Computed values

With RPBE//r²SCAN+rVV10, we obtain for the reaction Si-H* + AlMe2(OiPr) → Si-AlMe(OiPr)* + CH4 (ligand exchange on a hydrogen-ended surface) on Si0.5Ge0.5(100)-(2×1):H surface (one H per dimer atom) (1.22 nm² cell) (remark: not checked against measurements; one random arrangement of the alloy) an adsorption energy prior to reaction, negative for binding of 0.42 eV, an overall reaction energy, from separated reactants to separated products of -0.34 eV, an E(adsorbed products) − E(separated reactants), before desorption of -0.13 eV and an energy needed to release the adsorbed product into the gas phase of -0.20 eV.

With RPBE//r²SCAN+rVV10, we obtain for the reaction SiH2Cl2(g) → SiH2Cl* + Cl* (dissociative adsorption; the two halves go to the two atoms of one dimer) at whichever two nearby dimer atoms give the lowest path (bare Si and bare Si) on clean Si(001)-2×1 at an in-plane strain of +1.5% (2.44 nm² cell) (remark: not checked against measurements) an adsorption energy prior to reaction, negative for binding of 0.12 eV and an overall reaction energy, from the separated reactants to the product of -1.59 eV.

With HSE06-D3(BJ)//r²SCAN+rVV10, we obtain for the ligand transfer O* + NbCl5 → O-NbCl4* + Cl*, which hands Cl to a top Mo atom (originally bonded to 6 O) on bare α-MoO3(010) (1.29 nm² cell) (remark: not checked against measurements; the slab may be too thin) a pre-reaction adsorption energy, negative for a bound state of -0.89 eV and a reaction energy ΔE_r from the isolated reactants to the product of 0.23 eV.

Calculations on the etch step CH3F(g) → CH3 (on 2 Ni) + F (on 1 Si) (CH3F breaking its C-F bond) on adsorbate-free NiSi(010) (space group Pnma, shortest lattice parameter b) (1.13 nm² cell) with r²SCAN+rVV10 (remark: not checked against measurements; the surface is metastable, as it has a lower form) yield a pre-reaction adsorption energy, negative for a bound state of -0.36 eV and a reaction energy ΔE_r from the isolated reactants to the product of -2.25 eV.

Calculations on the reaction O-H* + MoF6 → O-MoF5* + HF (first ligand exchange) on hydroxylated monoclinic-phase HfO2 (-111), OH site density 2.3 per nm² terminal plus 2.3 per nm² bridging (1.31 nm² cell) with RPBE//r²SCAN+rVV10 (remark: not checked against measurements; other bonds change too) yield an adsorption energy prior to reaction, negative for binding of -0.24 eV, an overall reaction energy, from separated reactants to separated products of -1.20 eV and an E(adsorbed products) − E(separated reactants), before desorption of -0.52 eV.

Calculations on the etch step (*O)SiF3 + H2(g) → *OH + SiHF3(g) (H2 breaking the last Si-O back bond; once the site has reacted with 2 HF) on (101)-oriented α-cristobalite SiO2 with 4.9 single surface silanol groups per square nanometer (1.63 nm² cell) with HSE06-D3(BJ)//r²SCAN+rVV10 (remark: not checked against measurements) yield a pre-reaction adsorption energy (negative = favorable) of -0.08 eV, an energy of the separated products relative to the separated reactants of 1.11 eV, a reaction energy ΔE_r (free reactants to adsorbed products, desorption excluded) of 0.88 eV and an energy required to desorb the volatile reaction product of 0.23 eV.

With HSE06-D3(BJ)//r²SCAN+rVV10 with a ωB97M-V cluster correction, we obtain for the etch step Cl2(g) → Cl (near the surface, with no covalent bond to it) + Cl (on its neighbour Ge), with the surface's Ge-Ge parted (the first reaction of Cl2 near the Ge-Ge back bond of (*Ge)3GeCl) on Ge(111) with one Cl on each top Ge atom (1.25 nm² cell) (remark: not checked against measurements) a pre-reaction adsorption energy, negative for a bound state of -0.17 eV.

Calculations on the ligand transfer O* + SOCl2 → O-SOCl* + Cl*, which hands Cl to a top W atom (originally bonded to 5 O) on pristine monoclinic WO3(001) (1.08 nm² cell) with r²SCAN+rVV10 (remark: not checked against measurements) yield a pre-reaction adsorption energy, negative for a bound state of -0.89 eV and a reaction energy from the separated reactants to the product, at the best site found of -1.11 eV.

With ωB97M-V//r²SCAN+rVV10, we obtain for the reaction Ga(C2H5)3(g) → Ga(C2H5)2* + C2H5* (dissociative adsorption; Ga(C2H5)2 goes to the N atom and C2H5 to the Al atom) at two bonded surface atoms (bare Al and bare N) on clean AlN (10-10) (1.23 nm² cell) (remark: not checked against measurements) an adsorption energy prior to reaction, negative for binding of -2.72 eV and an overall reaction energy, from the separated reactants to the product of -3.00 eV.

Calculations on the reaction SiHCl3(g) → SiCl3* + H* (dissociative adsorption) at two neighbouring atoms of a step's edge (bare Si and bare Si) on H-covered 4H-SiC(000-1) with bilayer steps, apart from the reacting sites (2.62 nm² cell) with HSE06-D3(BJ)//r²SCAN+rVV10 (remark: not checked against measurements; a structure isn't fully relaxed; its electronic state is in doubt) yield an adsorption energy prior to reaction, negative for binding of -0.60 eV and an overall reaction energy, from the separated reactants to the product of -3.49 eV.

Calculations on the reaction O-H* + SiMe3(NMe2) → O-SiMe3* + HNMe2 (first ligand exchange) on β-Si3N4(0001) with mixed OH (6.0 per nm²) and NH (6.0 per nm²) termination (1.50 nm² cell) with r²SCAN+rVV10 (remark: not checked against measurements) yield an adsorption energy prior to reaction, negative for binding of -0.93 eV, an overall reaction energy, from separated reactants to separated products of -0.91 eV, an energy of the separated products relative to the separated reactants, at the best site found of -1.02 eV, an E(adsorbed products) − E(separated reactants), before desorption of -1.81 eV and an energy needed to release the adsorbed product into the gas phase of 0.90 eV.

Calculations on the ligand transfer F* + AlCl(CH3)2 → Cl* + AlF(CH3)2, which hands Cl to a top Hf atom (originally bonded to 6 F) on HfF4(100) (1.52 nm² cell) with r²SCAN+rVV10 (remark: not checked against measurements) yield a pre-reaction adsorption energy, negative for a bound state of -1.85 eV, a net reaction energy including product desorption, relative to the separated reactants of 0.02 eV, an energy of the adsorbed products relative to the separated reactants, before desorption of -1.81 eV and an energy of the desorbed gaseous product relative to its adsorbed state of 1.83 eV.

With ωB97M-V//r²SCAN+rVV10 with a CCSD(T) cluster correction, we obtain for the reaction PH3(g) + H* → PH2* + H2(g) (exchange with a surface group; the two bonds swap partners) at a surface Sn atom next to Ge on H-passivated Ge(001)-(2×1) (2.56 nm² cell) (remark: not checked against measurements) an adsorption energy prior to reaction, negative for binding of -0.22 eV, an overall reaction energy, from separated reactants to separated products of -0.40 eV, an E(adsorbed products) − E(separated reactants), before desorption of -0.46 eV and an energy needed to release the adsorbed product into the gas phase of 0.06 eV.